PBE run on Li2AgBi (F-43m) finished: density of states within about 0.4 eV of the Fermi energy = 0.099 states/eV per atom
PBE run on FeCoPt2Pd2Ni2 (Pmmm), 1 + 1 superlattice finished: density of states within about 0.4 eV of the Fermi energy = 1.169 states/eV per atom, spin polarisation near the Fermi level = -59.49 %, maximum atom-resolved spin moment = 3.197 μ_B
PBE run on HfGe (P63/mmc) finished: density of states within about 0.4 eV of the Fermi energy = 0.348 states/eV per atom
PBEsol run on Sc2NbVSi4 (Pm), 1/1 superlattice finished: density of states within about 0.4 eV of the Fermi energy = 0.458 states/eV per atom